Simulation summary

Calculations on Zr6Ru2LiZn3 (space group I4mm) with DFT (PBEsol) yield a density of states within about 0.4 eV of the Fermi energy of 0.623 states/eV per atom, a Hill-averaged shear modulus GH of 50.90 GPa, a Hill-averaged Young's modulus of 134.5 GPa, a maximum phonon frequency at Γ (simulation cell) of 421.1 1/cm, an energy of mixing ΔE_mix (reference states: Zr3RuZn2 and Zr3RuLi2, both in space group P4/mmm) of -23.72 meV/atom and a Hill-averaged Poisson ratio of 0.321.